DFT results

* orthorhombic TlCeF$_{5}$ [Immm]: r²SCAN shifted to the HSE06 gap lowest photon energy with direct absorption coefficient α$_{dir}$ ≥ 1 μm⁻¹ 3.43 eV, theoretical offset of the absorption onset above the band gap 0.26 eV, lowest photon energy with direct absorption coefficient α$_{dir}$ ≥ 10 μm⁻¹ 4.06 eV, direct absorption coefficient at 589 nm 0.00 per μm, theoretical maximum power conversion efficiency of a 0.5 μm thick solar cell from direct absorption 1.5 %
* monoclinic tin(IV) selenite [P2$_{1}$/c]: r²SCAN shifted to the HSE06 gap lowest photon energy with direct absorption coefficient α$_{dir}$ ≥ 1 μm⁻¹ 5.31 eV, theoretical offset of the absorption onset above the band gap 0.36 eV, lowest photon energy with direct absorption coefficient α$_{dir}$ ≥ 10 μm⁻¹ 5.62 eV, direct absorption coefficient at 589 nm 0.00 per μm, theoretical maximum power conversion efficiency of a 0.5 μm thick solar cell from direct absorption 0.0 %
* hexagonal CmP$_{3}$O$_{9}$·3H$_{2}$O [P$\bar{6}$]: r²SCAN shifted to the HSE06 gap lowest photon energy with direct absorption coefficient α$_{dir}$ ≥ 1 μm⁻¹ 7.34 eV, theoretical offset of the absorption onset above the band gap 0.29 eV, lowest photon energy with direct absorption coefficient α$_{dir}$ ≥ 10 μm⁻¹ 9.06 eV, direct absorption coefficient at 589 nm 0.00 per μm, theoretical maximum power conversion efficiency of a 0.5 μm thick solar cell from direct absorption 0.0 %
* MOF-76 (C$_{9}$H$_{3}$DyO$_{6}$): r²SCAN+rVV10 shifted to the HSE06 gap (remark: 4f levels left out) lowest photon energy with direct absorption coefficient α$_{dir}$ ≥ 1 μm⁻¹ 4.93 eV, theoretical offset of the absorption onset above the band gap 0.00 eV, lowest photon energy with direct absorption coefficient α$_{dir}$ ≥ 10 μm⁻¹ 4.98 eV, direct absorption coefficient at 589 nm 0.00 per μm, theoretical maximum power conversion efficiency of a 0.5 μm thick solar cell from direct absorption 0.0 %
* orthorhombic RbGdZnSe$_{3}$ [Cmcm]: r²SCAN+rVV10 shifted to the HSE06 gap lowest photon energy with direct absorption coefficient α$_{dir}$ ≥ 1 μm⁻¹ 3.21 eV, theoretical offset of the absorption onset above the band gap 0.18 eV, lowest photon energy with direct absorption coefficient α$_{dir}$ ≥ 10 μm⁻¹ 3.48 eV, direct absorption coefficient at 589 nm 0.00 per μm, theoretical maximum power conversion efficiency of a 0.5 μm thick solar cell from direct absorption 2.7 %
* tetragonal HoPaSi$_{2}$O$_{8}$ [I$\bar{4}$m2]: r²SCAN shifted to the HSE06 gap (remark: 4f levels left out) lowest photon energy with direct absorption coefficient α$_{dir}$ ≥ 1 μm⁻¹ 4.92 eV, theoretical offset of the absorption onset above the band gap 0.04 eV, lowest photon energy with direct absorption coefficient α$_{dir}$ ≥ 10 μm⁻¹ 5.07 eV, direct absorption coefficient at 589 nm 0.00 per μm, theoretical maximum power conversion efficiency of a 0.5 μm thick solar cell from direct absorption 0.0 %
* MnNb2O6 [Pbcn]: r²SCAN+U shifted to the HSE06 gap lowest photon energy with direct absorption coefficient α$_{dir}$ ≥ 1 μm⁻¹ 3.69 eV, theoretical offset of the absorption onset above the band gap 0.04 eV, lowest photon energy with direct absorption coefficient α$_{dir}$ ≥ 10 μm⁻¹ 3.77 eV, direct absorption coefficient at 589 nm 0.00 per μm, theoretical maximum power conversion efficiency of a 0.5 μm thick solar cell from direct absorption 0.6 %
* tetragonal Ba$_{3}$SiS$_{5}$ [I4/mcm]: r²SCAN+rVV10 shifted to the HSE06 gap lowest photon energy with direct absorption coefficient α$_{dir}$ ≥ 1 μm⁻¹ 3.74 eV, theoretical offset of the absorption onset above the band gap 0.59 eV, lowest photon energy with direct absorption coefficient α$_{dir}$ ≥ 10 μm⁻¹ 4.43 eV, direct absorption coefficient at 589 nm 0.00 per μm, theoretical maximum power conversion efficiency of a 0.5 μm thick solar cell from direct absorption 0.6 %